Relaxed structures from a DFT study of these cases:
- solid Pb(C12H28NP2Se2)2 (C12H28NP2Se2 has SMILES CC(C)P(=[Se])(N=P([Se-])(C(C)C)C(C)C)C(C)C); molecular crystal
- gaseous Pb(C12H28NP2Se2)2 (C12H28NP2Se2 has SMILES CC(C)P(=[Se])(N=P([Se-])(C(C)C)C(C)C)C(C)C)

They can include metastable forms, forms that only their symmetry keeps from distorting, and reference structures, such as a clean host or a free molecule. Many lattices were held, and may come from another functional.

The crystal (Pb(C12H28NP2Se2)2), relaxed in rev-vdW-DF2 with the lattice free:
{"group": "C2/c", "cell": {"a": 31.923, "b": 9.401, "c": 27.088, "beta": 117.71}, "sites": [["C", "8f", 0.0209, 0.3323, 0.8215], ["C", "8f", 0.0247, 0.1751, 0.8983], ["C", "8f", 0.0375, 0.2287, 0.5179], ["C", "8f", 0.0386, 0.1917, 0.4634], ["C", "8f", 0.0474, 0.3647, 0.0938], ["C", "8f", 0.0526, 0.2767, 0.8802], ["C", "8f", 0.0735, 0.4827, 0.1359], ["C", "8f", 0.077, 0.2282, 0.1077], ["C", "8f", 0.0889, 0.1589, 0.4735], ["C", "8f", 0.109, 0.2683, 0.7714], ["C", "8f", 0.1128, 0.34, 0.9988], ["C", "8f", 0.1143, 0.0597, 0.7159], ["C", "8f", 0.1391, 0.4512, 0.0439], ["C", "8f", 0.1407, 0.1508, 0.7682], ["C", "8f", 0.1468, 0.2249, 0.999], ["C", "8f", 0.195, 0.1582, 0.8916], ["C", "8f", 0.2032, 0.3934, 0.6893], ["C", "8f", 0.2035, 0.0989, 0.6071], ["C", "8f", 0.2203, 0.0708, 0.9452], ["C", "8f", 0.2212, 0.1598, 0.2231], ["C", "8f", 0.2292, 0.2595, 0.8842], ["C", "8f", 0.2335, 0.2237, 0.6055], ["C", "8f", 0.2428, 0.3124, 0.4308], ["C", "8f", 0.2459, 0.2936, 0.7171], ["H", "8f", 0.0014, 0.2411, 0.5126], ["H", "8f", 0.0048, 0.2411, 0.7935], ["H", "8f", 0.0063, 0.2288, 0.6028], ["H", "8f", 0.0077, 0.4001, 0.6796], ["H", "8f", 0.0123, 0.0839, 0.8693], ["H", "8f", 0.016, 0.0978, 0.444], ["H", "8f", 0.039, 0.4028, 0.0515], ["H", "8f", 0.0408, 0.3945, 0.805], ["H", "8f", 0.0462, 0.1322, 0.9405], ["H", "8f", 0.0524, 0.4191, 0.6257], ["H", "8f", 0.0549, 0.1431, 0.5488], ["H", "8f", 0.0568, 0.3284, 0.5358], ["H", "8f", 0.0605, 0.145, 0.0756], ["H", "8f", 0.0779, 0.2208, 0.7725], ["H", "8f", 0.0816, 0.4484, 0.1783], ["H", "8f", 0.0817, 0.0154, 0.7141], ["H", "8f", 0.0823, 0.1848, 0.1479], ["H", "8f", 0.0827, 0.2186, 0.88], ["H", "8f", 0.0847, 0.2916, 0.0062], ["H", "8f", 0.0901, 0.1283, 0.435], ["H", "8f", 0.0963, 0.3359, 0.7339], ["H", "8f", 0.1032, 0.0704, 0.5036], ["H", "8f", 0.1043, 0.1256, 0.6783], ["H", "8f", 0.1073, 0.4938, 0.636], ["H", "8f", 0.1121, 0.2517, 0.1113], ["H", "8f", 0.1123, 0.2516, 0.4913], ["H", "8f", 0.1149, 0.4673, 0.5454], ["H", "8f", 0.1272, 0.3371, 0.8082], ["H", "8f", 0.1291, 0.1413, 0.9677], ["H", "8f", 0.1361, 0.0296, 0.2146], ["H", "8f", 0.1571, 0.3995, 0.0851], ["H", "8f", 0.1641, 0.1739, 0.0404], ["H", "8f", 0.1662, 0.4954, 0.5361], ["H", "8f", 0.1663, 0.2212, 0.893], ["H", "8f", 0.1725, 0.1978, 0.7681], ["H", "8f", 0.1746, 0.2727, 0.9912], ["H", "8f", 0.1771, 0.3561, 0.6477], ["H", "8f", 0.1803, 0.1268, 0.6257], ["H", "8f", 0.1807, 0.0618, 0.5643], ["H", "8f", 0.1854, 0.4032, 0.7155], ["H", "8f", 0.19, 0.2298, 0.2031], ["H", "8f", 0.1957, 0.0014, 0.451], ["H", "8f", 0.2088, 0.05, 0.2225], ["H", "8f", 0.211, 0.3326, 0.8488], ["H", "8f", 0.2111, 0.3192, 0.5884], ["H", "8f", 0.2148, 0.4989, 0.1848], ["H", "8f", 0.2164, 0.2325, 0.4275], ["H", "8f", 0.2247, 0.4159, 0.4184], ["H", "8f", 0.2262, 0.0095, 0.6309], ["H", "8f", 0.2301, 0.181, 0.5251], ["H", "8f", 0.2338, 0.1837, 0.7178], ["H", "8f", 0.2362, 0.1422, 0.9816], ["H", "8f", 0.2405, 0.1617, 0.1985], ["H", "8f", 0.2435, 0.3005, 0.1213], ["H", "8f", 0.2474, 0.3258, 0.9219], ["H", "8f", 0.249, 0.007, 0.9447], ["N", "8f", 0.0396, 0.4808, 0.4337], ["N", "8f", 0.2053, 0.0606, 0.329], ["P", "8f", 0.0115, 0.3344, 0.4107], ["P", "8f", 0.0797, 0.425, 0.9297], ["P", "8f", 0.1658, 0.0379, 0.8312], ["P", "8f", 0.2219, 0.2179, 0.3245], ["Pb", "8f", 0.083, 0.3341, 0.3031], ["Se", "8f", 0.0012, 0.2442, 0.3302], ["Se", "8f", 0.105, 0.0511, 0.341], ["Se", "8f", 0.1341, 0.4733, 0.4124], ["Se", "8f", 0.1684, 0.3855, 0.2864]]}

A free molecule (24 C, 56 H, 2 N, 4 P, 1 Pb and 4 Se atoms), relaxed in rev-vdW-DF2:
91
pbc="F F F"
H 3.776 0.879 5.418
H 3.746 2.4 4.5
H 3.781 0.841 3.637
H 1.758 -0.571 5.642
H 1.713 -0.785 3.87
H 0.264 -0.211 4.739
H 1.933 5.568 4.179
H 2.072 4.073 5.128
H 0.482 4.592 4.518
H 1.643 5.561 1.74
H 0.123 4.626 1.816
H 1.476 4.047 0.817
H -3.253 5.245 4.01
H -2.647 4.979 2.352
H -1.566 4.731 3.749
H -5.156 3.684 3.567
H -4.891 1.982 3.126
H -4.591 3.267 1.929
H -3.193 -1.044 4.294
H -3.638 0.638 4.657
H -1.943 0.113 4.815
H -2.114 -1.695 2.174
H -0.68 -0.715 2.578
H -1.507 -0.482 1.02
H 0.293 1.293 -5.891
H 1.129 0.491 -4.531
H -0.243 1.587 -4.219
H -2.15 0.77 -6.359
H -2.666 0.795 -4.653
H -2.936 -0.659 -5.65
H -3.03 -4.299 -2.628
H -2.463 -2.974 -1.575
H -1.284 -4.073 -2.344
H -2.643 -4.249 -5.092
H -1.916 -2.844 -5.903
H -0.897 -3.933 -4.925
H 0.669 -3.415 0.728
H -0.174 -2.456 -0.52
H 1.149 -1.726 0.418
H 3.107 -4.044 0.429
H 3.604 -2.404 -0.067
H 3.94 -3.801 -1.124
H 3.539 -4.637 -4.743
H 1.809 -4.336 -4.437
H 2.875 -4.881 -3.113
H 3.977 -2.359 -5.664
H 3.446 -0.896 -4.789
H 2.237 -1.989 -5.522
H 1.446 1.892 5.371
H 2.865 3.621 2.805
H -2.966 2.814 4.518
H -3.54 0.367 2.179
H -0.462 -1.056 -5.779
H -3.121 -2.091 -3.824
H 1.472 -4.108 -1.513
H 4.111 -2.698 -3.183
N -0.5 2.147 3.351
N 0.507 -2.114 -3.324
Se 1.83 0.913 1.3
Se -2.004 2.632 0.439
Se -1.63 -0.057 -1.813
Se 2.714 -0.08 -1.944
C 3.373 1.366 4.516
C 1.361 -0.155 4.702
C 1.555 4.538 4.276
C 1.219 4.544 1.765
C -2.597 4.614 3.39
C -4.505 3.004 2.994
C -2.858 0.003 4.212
C -1.665 -0.692 2.087
C 0.149 0.819 -4.907
C -2.233 0.162 -5.443
C -2.24 -3.545 -2.488
C -1.886 -3.455 -4.988
C 0.805 -2.656 -0.061
C 3.205 -3.363 -0.432
C 2.819 -4.243 -4.007
C 3.204 -1.949 -4.995
C 1.843 1.288 4.533
C 1.784 3.778 2.964
C -3.058 3.156 3.47
C -2.588 0.34 2.74
C -0.846 -0.337 -5.029
C -2.167 -2.638 -3.72
C 1.833 -3.155 -1.079
C 3.142 -2.775 -3.707
P 1.067 2.07 3.046
P -1.891 2.048 2.555
P -0.876 -1.337 -3.472
P 1.904 -2.031 -2.548
Pb 0.46 1.738 -1.057

A free molecule (24 C, 56 H, 2 N, 4 P, 1 Pb and 4 Se atoms), relaxed in rev-vdW-DF2:
91
pbc="F F F"
H -4.694 -4.472 1.494
H -5.194 -3.61 0.022
H -4.353 -2.732 1.325
H -2.319 -5.101 1.915
H -1.854 -3.378 1.884
H -1.015 -4.549 0.832
H -4.994 -3.753 -3.642
H -4.609 -4.622 -2.139
H -3.347 -4.376 -3.37
H -4.295 -1.434 -4.04
H -2.558 -1.811 -3.866
H -3.298 -0.536 -2.87
H -0.298 -4.706 -5.649
H -0.397 -2.949 -5.342
H -1.485 -4.07 -4.48
H 2.15 -2.92 -4.723
H 2.154 -4.652 -5.146
H 2.776 -4.123 -3.567
H 2.025 -5.319 -1.646
H 0.748 -5.105 -0.422
H 2.455 -4.837 0.011
H 1.323 -1.292 -0.123
H 2.196 -2.524 0.821
H 0.426 -2.636 0.624
H 0.272 5.816 -1.663
H -0.353 4.674 -0.438
H 0.286 4.065 -1.989
H 2.725 5.746 -2.321
H 2.837 3.969 -2.396
H 3.922 4.892 -1.322
H 3.407 2.033 2.784
H 5.083 1.936 2.18
H 3.785 1.026 1.358
H 4.074 5.369 1.048
H 3.5 4.638 2.571
H 5.193 4.426 2.057
H 0.817 -0.532 3.395
H 1.362 0.499 2.043
H -0.299 -0.137 2.063
H -0.971 0.292 4.993
H -2.047 0.869 3.692
H -1.514 1.986 4.977
H -0.082 5.437 5.177
H 1.229 4.756 4.18
H 0.291 3.702 5.272
H -1.318 6.419 3.244
H -1.681 5.442 1.794
H 0.005 5.901 2.165
H -3.12 -4.948 -0.444
H -4.674 -2.175 -1.652
H 0.466 -5.086 -3.299
H 2.505 -2.872 -1.641
H 1.971 5.555 0.111
H 4.382 3.077 0.054
H 0.854 1.835 4.134
H -1.758 4.029 3.861
N -1.168 -3.4 -1.759
N 1.143 3.375 1.736
Se -2.263 -0.872 0.128
Se 0.455 -0.892 -3.19
Se 1.776 1.425 -0.887
Se -1.966 2.502 1.041
C -4.399 -3.687 0.779
C -1.988 -4.278 1.262
C -4.214 -3.909 -2.879
C -3.469 -1.527 -3.317
C -0.467 -3.943 -4.872
C 2 -3.936 -4.323
C 1.707 -4.707 -0.789
C 1.364 -2.365 0.115
C 0.424 4.826 -1.202
C 2.898 4.838 -1.722
C 4.025 1.967 1.875
C 4.153 4.485 1.698
C 0.509 0.263 2.695
C -1.199 1.148 4.337
C 0.224 4.559 4.586
C -0.957 5.596 2.607
C -3.036 -4.034 0.173
C -3.83 -2.563 -2.251
C 0.582 -4.09 -3.767
C 1.585 -3.217 -1.137
C 1.838 4.737 -0.623
C 3.782 3.183 0.975
C 0.029 1.483 3.485
C -0.778 4.329 3.448
P -2.444 -2.764 -1.036
P 0.236 -2.921 -2.374
P 2.02 3.215 0.416
P -0.26 2.924 2.36
Pb -1.003 1.118 -1.474
